DFT (r2SCAN) run on Ta2NbRu3 (Pmma) finished: resistivity times mean free path along worst axis = 33.3 ×10⁻¹⁶ Ω m²
DFT (r2SCAN) run on LaAu₈Bi₃ (R3m, #160) finished: resistivity times mean free path along worst axis = 44.1 ×10⁻¹⁶ Ω m²
DFT (r2SCAN) run on Y₂NiRh (P2₁/m, #11) finished: resistivity times mean free path along worst axis = 22.6 ×10⁻¹⁶ Ω m²
r2SCAN+rVV10 run on CaLa2YTe4 (P2/m) finished: resistivity times mean free path along worst axis = 21.9 ×10⁻¹⁶ Ω m²
DFT (r2SCAN) run on Ta₄ZnSiC₂ (P6̄m2, #187) finished: resistivity times mean free path along worst axis = 27.1 ×10⁻¹⁶ Ω m²
DFT (r2SCAN) run on Y4Pd3Al16 (P4/mmm) finished: resistivity times mean free path along worst axis = 71.7 ×10⁻¹⁶ Ω m²
DFT (r2SCAN) run on Ti₃CNS (P3̄m1, #164) finished: resistivity times mean free path along worst axis = 21.8 ×10⁻¹⁶ Ω m²
DFT (r2SCAN) run on Ca₂AgZn₃Ge₄ (P4̄m2, #115) finished: resistivity times mean free path along worst axis = 58.7 ×10⁻¹⁶ Ω m²
DFT (r2SCAN) run on Mg3NiRh2Sn3 (P-62m) finished: resistivity times mean free path along worst axis = 17.3 ×10⁻¹⁶ Ω m²
DFT (r2SCAN) run on CaLaSi₄ (I4̄m2, #119) finished: resistivity times mean free path along worst axis = 36.8 ×10⁻¹⁶ Ω m²
DFT (r2SCAN) run on Sc₃ZrAg₂ (P4/mmm, #123) finished: resistivity times mean free path along worst axis = 20.7 ×10⁻¹⁶ Ω m²
DFT (r2SCAN) run on La₄Al₁₃ (C2/m, #12) finished: resistivity times mean free path along worst axis = 47.5 ×10⁻¹⁶ Ω m²
DFT (r2SCAN) run on Sr₈Ag₂In (C2/m, #12) finished: resistivity times mean free path along worst axis = 50.7 ×10⁻¹⁶ Ω m²
DFT (r2SCAN) run on CuPtAsS2 (Cmc21) finished: resistivity times mean free path along worst axis = 497 ×10⁻¹⁶ Ω m²
DFT (r2SCAN) run on PrNiB₄ (I4/mmm, #139) finished: resistivity times mean free path along worst axis = 23.1 ×10⁻¹⁶ Ω m²
DFT (r2SCAN) run on Ti₂Au₈Zn (C2/m, #12) finished: resistivity times mean free path along worst axis = 25.1 ×10⁻¹⁶ Ω m²
DFT (r2SCAN) run on hexagonal MnSb finished: resistivity times mean free path along worst axis = 16.6 ×10⁻¹⁶ Ω m², spin polarisation of current = 62 %
DFT (r2SCAN) run on V₅Zn (C2/m, #12) finished: resistivity times mean free path along worst axis = 18.4 ×10⁻¹⁶ Ω m²
DFT (r2SCAN) run on NbAu3Zn2 (P4/mmm) finished: resistivity times mean free path along worst axis = 17.6 ×10⁻¹⁶ Ω m²
DFT (r2SCAN) run on Ti₅MoC₆ (C2/m, #12) finished: resistivity times mean free path along worst axis = 15.5 ×10⁻¹⁶ Ω m²
DFT (r2SCAN) run on LaNi2SbP (P4/nmm) finished: resistivity times mean free path along worst axis = 47.9 ×10⁻¹⁶ Ω m²
DFT (r2SCAN) run on NiPdSe₃ (P2₁/m, #11) finished: resistivity times mean free path along worst axis = 46.9 ×10⁻¹⁶ Ω m²
DFT (r2SCAN) run on Ti₆PdSe₂ (P6̄2m, #189) finished: resistivity times mean free path along worst axis = 66.3 ×10⁻¹⁶ Ω m²
DFT (r2SCAN) run on BaPt₂In₃ (C2/m, #12) finished: resistivity times mean free path along worst axis = 60.5 ×10⁻¹⁶ Ω m²
DFT (r2SCAN) run on VMn₅Si₂ (R3̄m, #166) finished: resistivity times mean free path along worst axis = 25.9 ×10⁻¹⁶ Ω m², spin polarisation of current = 100 %
DFT (r2SCAN) run on TaNi₂P (Pnma, #62) finished: resistivity times mean free path along worst axis = 62.8 ×10⁻¹⁶ Ω m²
DFT (r2SCAN) run on LiLaZn₂Ge₂ (P3̄m1, #164) finished: resistivity times mean free path along worst axis = 72.8 ×10⁻¹⁶ Ω m²
DFT (r2SCAN) run on Nb3Mn8Rh (P3m1) finished: resistivity times mean free path along worst axis = 59.5 ×10⁻¹⁶ Ω m²
DFT (r2SCAN) run on Y2Zn3Al (Imm2) finished: resistivity times mean free path along worst axis = 15.2 ×10⁻¹⁶ Ω m²
DFT (r2SCAN) run on La₆Co₃Ag (P2₁/m, #11) finished: resistivity times mean free path along worst axis = 62.4 ×10⁻¹⁶ Ω m²
DFT (r2SCAN) run on MnFe₃ (Imm2, #44) finished: resistivity times mean free path along worst axis = 11.2 ×10⁻¹⁶ Ω m², spin polarisation of current = 69 %
DFT (r2SCAN) run on Y₄RhIr₃ (P4/mmm, #123) finished: resistivity times mean free path along worst axis = 25.4 ×10⁻¹⁶ Ω m², spin polarisation of current = 11 %